{"compound": "NpI3", "space_group": "P63/m, No. 176", "method": "SevenNet-0+D3(BJ) (machine-learned potential)", "lowest optical phonon at the zone centre (negative if imaginary) [cm⁻¹]": 46.59}
{"compound": "Mg3TeSe2", "space_group": "Immm, No. 71", "method": "DFT-PBEsol", "volume [Å³ per atom]": 22}
{"compound": "Rb3ReO4", "space_group": "Imm2, No. 44", "system": "+2.4% uniaxial strain along [001]", "method": "DFT (r2SCAN)", "volume [Å³ per atom]": 22}
{"compound": "InAl4N2P3", "space_group": "I-4m2", "method": "r2SCAN+D4", "calculated band gap [eV]": 0.0}
{"compound": "WVSTe3", "space_group": "P3m1, No. 156", "method": "TASK", "density of states within about 0.4 eV of the Fermi level [states/eV per atom]": 0.230, "spin polarisation near the Fermi level [%]": 48.92, "largest spin moment on one atom [μB]": 1.512}
{"compound": "MnPtCoAl", "space_group": "F-43m, No. 216", "method": "DFT-PBEsol", "remark": "without LO-TO splitting", "highest zone-center phonon [cm⁻¹]": 308}
{"compound": "Sr2AuO2I", "space_group": "R-3m, No. 166", "method": "DFT-PBEsol", "remark": "without LO-TO splitting", "highest zone-center phonon [cm⁻¹]": 591}
{"compound": "BaGa2O4", "space_group": "Pnma", "method": "hybrid DFT (HSE06)", "calculated smallest direct gap [eV]": 3.823}
{"compound": "MgIn2SeSTe2", "space_group": "Pc", "method": "DFT (r2SCAN)", "volume [Å³ per atom]": 32}
{"compound": "HfWO5", "space_group": "C2/m", "system": "-0.5% uniaxial strain along [001]", "method": "DFT (r2SCAN)", "remark": "doubtful", "electron effective mass [electron masses]": 1.27}
{"compound": "NbFe4Rh", "space_group": "F-43m, No. 216", "system": "spins up-up-down-down", "method": "SCAN+rVV10", "magnetic moment [μB per atom]": 0.0}
{"compound": "Sn5S4Se", "space_group": "I4/m, No. 87", "method": "DFT-PBEsol", "formation energy [eV per atom]": -0.4}
{"compound": "AlGaN2", "space_group": "P-3m1", "method": "hybrid DFT (HSE06)", "calculated band gap [eV]": 3.1}
{"compound": "CoNi2Cu2", "space_group": "Imm2", "method": "DFT-PBEsol", "density of states within about 0.2 eV of the Fermi level [states/eV per atom]": 0.922, "spin polarisation near the Fermi level [%]": -59.33, "largest spin moment on one atom [μB]": 1.655}
{"compound": "Sr2TiSnO6", "space_group": "Pmm2, No. 25", "method": "DFT-PBEsol", "formation energy [eV per atom]": -2.8}
{"compound": "Cd3Zn2S3Te2", "space_group": "I-4m2, No. 119", "method": "vdW-DF3-opt1", "calculated band gap [eV]": 0.5}
{"compound": "LaHgGa2Al4", "space_group": "P4/mmm, No. 123", "method": "MACE-MPA-0 (machine-learned potential)", "remark": "doubtful: it relaxed to a cell whose proportions differ from the given one's by over 8%", "shear modulus (Hill average) [GPa]": 26.13, "Young's modulus (Hill average) [GPa]": 69.93, "elastic constant C11 [GPa]": 104.4, "elastic constant C12 [GPa]": 39.96, "elastic constant C13 [GPa]": 66.51, "elastic constant C33 [GPa]": 97.71}
{"compound": "Mg3Hg3Se5Te", "space_group": "C2/m, No. 12", "method": "MACE-MPA-0 (machine-learned potential)", "lowest optical phonon at the zone centre (negative if imaginary) [cm⁻¹]": 28.30}
{"compound": "Ta5Sb", "space_group": "P2/m", "method": "hybrid DFT (HSE06)", "calculated band gap [eV]": 0.0}
{"compound": "YFeIrSi2", "space_group": "I-4m2, No. 119", "system": "+1% biaxial strain in the (001) plane", "method": "DFT-PBEsol", "density of states within about 0.2 eV of the Fermi level [states/eV per atom]": 0.436, "energy relative to the unstrained cell [meV/atom]": 3.087, "mean in-plane stress, positive in tension [GPa]": 3.256}
{"compound": "CSe2", "space_group": "P42/mnm, No. 136", "method": "MACE-MPA-0+D3(BJ) (machine-learned potential)", "volume [Å³ per atom]": 29}
{"compound": "Ti3V3MoCo", "space_group": "Fmmm", "method": "r2SCAN+rVV10", "volume [Å³ per atom]": 14}
{"compound": "Ge3PbC6", "space_group": "R3m", "method": "r2SCAN+rVV10", "volume [Å³ per atom]": 12}
{"compound": "Sn2Cd3SeTe4", "space_group": "Cm, No. 8", "method": "AM05", "hole mass (harmonic mean over directions) [m_e]": 0.606}